{"compound": "4H-SiC", "space_group": "P63mc", "system": "interstitial Rh, in its lowest form at each charge", "method": "DD-r2SCAN", "remark": "the spin is unsure; not checked against measurements", "relaxation volume of the defect with charge +1, electron chemical potential at the VBM [Å³]": 14.9, "relaxation volume in charge state +1 with the Fermi level at the conduction band minimum [Å³]": 15.3, "linear strain dependence of the formation energy under in-plane biaxial tension on (001), defect charge +1, Fermi level pinned at the valence band edge [meV/%]": -473, "formation energy change per unit tensile strain under [100] uniaxial stress, q = +1, EF at the valence band maximum [meV/%]": -189}
{"compound": "polar orthorhombic HfO2", "space_group": "Pca2_1", "system": "pair made of C incorporated on the O sublattice and a vacancy on the O sublattice, lowest-energy configuration for each charge state", "method": "DD-r2SCAN", "remark": "not checked against measurements", "defect relaxation volume for q = 0 [Å³]": 4.7, "biaxial strain coefficient of the formation energy, (001) plane, tensile strain positive, charge state q = 0 [meV/%]": 0, "strain coefficient of the formation energy for uniaxial stress along [100], tension positive, charge state q = 0 [meV/%]": 93}
{"compound": "diamond cubic Si", "system": "pair made of a substitutional Al impurity and a substitutional Al impurity, lowest-energy configuration for each charge state", "method": "DD-r2SCAN", "defect relaxation volume for q = 0 [Å³]": 12.0, "biaxial strain coefficient of the formation energy, (001) plane, tensile strain positive, charge state q = 0 [meV/%]": -94, "strain sensitivity of the defect formation energy under [110] uniaxial tensile stress, signed minimum over orientations (q = 0) [meV/%]": -91, "maximum ∂E_form/∂ε over orientations, uniaxial tension along [110] with lateral relaxation, charge state 0 [meV/%]": 3}